Calculated properties

According to ωB97X-D3(BJ), the protonolysis reaction WO(CH3O)Cl3(g) + CH3OH(g) → WO(CH3O)2Cl2(g) + HCl(g) has a distance between the W and Cl atoms of the reacting bond in the first reactant of 2.30 angstrom, a Mayer bond order in reactant 1 of the W–Cl bond involved in the reaction of 1.10, a q_Hirshfeld(W) in the first reactant of 0.73 e, a length of the reacting H–O bond in the second reactant of 0.96 angstrom and a second-reactant Mayer bond order for the H–O bond that undergoes reaction of 0.98.